{"formula": "GaLiSSe(100) slab", "sg": "Pmn2_1, No. 31", "case": "thickness t = 5.8 Å", "xc": "DFT-PBEsol", "surface energy per unit area [J m⁻²]": 0.37}
{"formula": "Zn6AuNi5", "sg": "Pmmm, No. 47", "case": "palladium-on-nickel substitution (Pd_{Ni}) (next to 4 Ni and 8 Zn), site fraction 1/10", "xc": "DFT-PBEsol", "unit-cell parameter a [Å]": 3.403, "unit-cell edge length b [Å]": 5.381, "c-axis lattice parameter [Å]": 8.074, "average bond length at the dopant site (12 nearest neighbors) [Å]": 2.610, "atomic volume change ΔΩ/Ω0 [%]": 1.709}
{"formula": "Nb2AsP(010) slab", "sg": "Imm2, No. 44", "case": "thickness t = 8.4 Å", "xc": "DFT (LDA)", "average nearest-neighbor distance [Å]": 2.495, "distance between the top and bottom atomic planes of the slab [Å]": 6.979, "minimum nearest-neighbour distance [Å]": 2.440}
{"formula": "SrLi2", "sg": "Fd-3m, No. 227", "xc": "DFT-PBEsol", "unit-cell parameter a [Å]": 9.100}
{"formula": "CoRuSi2(100) slab", "sg": "P2_1, No. 4", "case": "thickness t = 9.1 Å", "xc": "DFT (LDA)", "electron work function [eV]": 4.68}
{"formula": "SnVSe4", "sg": "C2/m, No. 12", "case": "freestanding sheet, 2 monolayers", "xc": "DFT-PBEsol", "electron work function [eV]": 5.37}
{"formula": "Hf2MoWO10", "sg": "Cm", "xc": "DFT-PBEsol", "ΔHf [eV atom⁻¹]": -2.58}
{"formula": "LaYAl2O6", "sg": "R32", "case": "Si substituting for Al, 1 in 8", "xc": "DFT-PBE", "calculated max. energy gap near EF [eV]": 4.432, "calculated E_LUMO − E_HOMO [eV]": 0.000}
{"formula": "HfSeS", "sg": "Cm", "xc": "PBE+D3(BJ)", "VRH shear modulus G [GPa]": 26.77, "modulus of elasticity (Hill average) [GPa]": 64.58, "excess enthalpy over a mechanical mixture of P-3m1 HfSe2 and P-3m1 HfS2 [meV per atom]": 2.289, "Poisson's ratio (Voigt–Reuss–Hill average)": 0.206}
{"formula": "LaSbO4(010) slab", "sg": "Pbcn, No. 60", "case": "thickness t = 12.9 Å", "xc": "DFT-PBE", "electron affinity [eV]": 2.48}
{"formula": "B2 RhFe(110) slab", "case": "thickness t = 8.4 Å", "xc": "SevenNet-0 (machine-learned potential)", "surface energy per unit area [J m⁻²]": 1.46}
{"formula": "InSc2N3(10-10) slab", "sg": "P-3m1, No. 164", "case": "thickness t = 11.3 Å", "xc": "DFT-PBEsol", "electron affinity [eV]": 3.44}